r2SCAN run on LuMgNO in P4/mmm, no. 123, +1% equibiaxial strain in (110) (remark: without LO-TO splitting) finished: maximum zone-center phonon frequency (no LO-TO splitting) = 518 cm-1
PBEsol run on TiNb5 in Cmmm, no. 65, under 7.5 GPa pressure (remark: without LO-TO splitting) finished: maximum zone-center phonon frequency (no LO-TO splitting) = 238 cm-1
HSE06+D3 run on 1T-HfSe2 in P-3m1, -1.6% uniaxial strain along [1-100] (remark: without LO-TO splitting) finished: maximum zone-center phonon frequency (no LO-TO splitting) = 232 cm-1
PBEsol run on W2Ti2Ge3Si5 in P4mm, no. 99 (remark: without LO-TO splitting) finished: maximum zone-center phonon frequency (no LO-TO splitting) = 356 cm-1
r2SCAN run on InAl3AsSb3 in Cm (remark: without LO-TO splitting) finished: maximum zone-center phonon frequency (no LO-TO splitting) = 345 cm-1
PBEsol run on LiCdPS4 in I-4, no. 82, lattice fixed to that of LiCdPSe4 (remark: without LO-TO splitting) finished: maximum zone-center phonon frequency (no LO-TO splitting) = 516 cm-1
PET-MAD-S 1.6 (machine-learned potential) run on SnPtSe4 in Imma, no. 74 (remark: without LO-TO splitting) finished: maximum zone-center phonon frequency (no LO-TO splitting) = 217 cm-1
PBEsol run on Cs2MgC2O6 in R-3m (remark: without LO-TO splitting) finished: maximum zone-center phonon frequency (no LO-TO splitting) = 1409 cm-1
PBEsol run on In2TeS in Pmn21, no. 31, uniaxial strain ε = +2.4% along [001] (remark: without LO-TO splitting) finished: maximum zone-center phonon frequency (no LO-TO splitting) = 268 cm-1
r2SCAN run on anti-CdI2-type Ti2O in P-3m1 (remark: without LO-TO splitting) finished: maximum zone-center phonon frequency (no LO-TO splitting) = 498 cm-1
HSE06 run on TiNb2Si2C5 in P3m1, no. 156 (remark: without LO-TO splitting) finished: maximum zone-center phonon frequency (no LO-TO splitting) = 810 cm-1
PET-OMAD-S (machine-learned potential) run on Zr3Pt2RhZn3 in P-62m, no. 189 (remark: without LO-TO splitting) finished: maximum zone-center phonon frequency (no LO-TO splitting) = 223 cm-1